DFT results

formula; space group; system; theory; remark; result
HfTaSe3Te; P3m1; Sb substituting for Te, 1 in 4; rVV10; -; density of states within about 0.4 eV of the Fermi level 0.390 states/eV per atom
triclinic In₅AlN₅As; P1; neutral O interstitial, cell size N_atoms = 24; r2SCAN; -; density of states within about 0.4 eV of the Fermi level 0.056 states/eV per atom
rhombohedral CuHg₃Co₄S₈; R-3m; -; HSE06; -; density of states within about 0.4 eV of the Fermi level 0.354 states/eV per atom
fcc Cu; -; substitutional Sb dopant, 1 of 27 replaced; HSE06; doubtful; density of states within about 0.4 eV of the Fermi level 0.260 states/eV per atom
hexagonal Mg₂RhGa; P6₃/mmc; -; vdW-DF-cx; -; density of states within about 0.4 eV of the Fermi level 0.521 states/eV per atom
Heusler NbRu₂Al; -; Nb-site Mn, 1 of 8 replaced; HSE06; -; "density of states within about 0.4 eV of the Fermi level 0.095 states/eV per atom; spin polarisation near the Fermi level 60.34 %; net spin moment of the cell 2.059 μB; largest spin moment on one atom 3.717 μB"
trigonal Ta₂W₃MoN₆; P3m1; neutral missing N atom (next to 3 Mo and 1 W), cell size N_atoms = 48; PBEsol; -; density of states within about 0.4 eV of the Fermi level 0.593 states/eV per atom
orthorhombic Ta₃Mo₅; Cmmm; neutral Mo-on-Ta antisite defect (site 2 of 2), cell size N_atoms = 32; r²SCAN+SOC; -; density of states within about 0.4 eV of the Fermi level 0.519 states/eV per atom
tetragonal BaRuIrAs₂; I-4m2; -; r2SCAN; -; density of states within about 0.4 eV of the Fermi level 0.405 states/eV per atom
cubic Pd₃In₇; Im-3m; Pd-site Mg, 1 of 12 replaced; HSE06; -; density of states within about 0.4 eV of the Fermi level 0.189 states/eV per atom
W3MoC2; P2/m; neutral W vacancy (site 1 of 3), 36-atom cell; r²SCAN+D3(BJ); -; density of states within about 0.4 eV of the Fermi level 0.469 states/eV per atom
rhombohedral V₂AlN; R-3m; neutral vanadium-on-Al antisite defect, cell size N_atoms = 28; vdW-DF2; -; density of states within about 0.4 eV of the Fermi level 0.876 states/eV per atom
hexagonal Ta₄AuSiC₂; P-6m2; Au-site Cd, 1 of 4 replaced; OFR2; -; density of states within about 0.4 eV of the Fermi level 0.419 states/eV per atom
orthorhombic Ta₂NbMoSe₈; Imm2; Se-site P (site 4 of 4), 1 of 16 replaced; rVV10; doubtful: the cells may differ in a second way, such as a distortion that only some of them made, so their differences needn't come from the stated change; density of states within about 0.4 eV of the Fermi level 0.589 states/eV per atom
NbS; P3m1; Ba substituting for Nb, 1 in 18; PBEsol; -; density of states within about 0.4 eV of the Fermi level 0.602 states/eV per atom
tetragonal YRu₂Ga₂B; P4/mmm; -; PBEsol; -; density of states within about 0.4 eV of the Fermi level 0.373 states/eV per atom
hexagonal Mg₄LaCu; P-62m; neutral missing Mg atom (next to 2 Cu, 2 La and 8 Mg), cell size N_atoms = 54; HSE06; -; density of states within about 0.4 eV of the Fermi level 0.530 states/eV per atom
hexagonal Rb₂Mo₃As₃; P-6m2; neutral missing Rb atom (site 1 of 2), cell size N_atoms = 32; HSE06; -; density of states within about 0.4 eV of the Fermi level 0.351 states/eV per atom
tetragonal Y₂RhPd; P4/mmm; neutral missing Y atom, cell size N_atoms = 32; HSE03; -; density of states within about 0.4 eV of the Fermi level 0.480 states/eV per atom
orthorhombic CrAl₂; Cmcm; -; PBEsol; -; "density of states within about 0.4 eV of the Fermi level 0.512 states/eV per atom; largest spin moment on one atom 1.825 μB"
orthorhombic VNiGe; Pnma; -; HSEsol; -; density of states within about 0.4 eV of the Fermi level 0.512 states/eV per atom
hexagonal Sc₆Sb₂P; P-62m; Sb-site In, In doping level: 25%; OFR2; -; density of states within about 0.4 eV of the Fermi level 1.143 states/eV per atom
tetragonal BaMg₂Au₂; I4/mmm; neutral Au self-interstitial, cell size N_atoms = 25; r2SCAN; -; density of states within about 0.4 eV of the Fermi level 0.480 states/eV per atom
V9S8; P1; neutral V vacancy (site 5 of 9), 34-atom cell; HSE06; doubtful: the average over energy may be far from the value at the Fermi level itself, and can even change the other way; density of states within about 0.4 eV of the Fermi level 0.399 states/eV per atom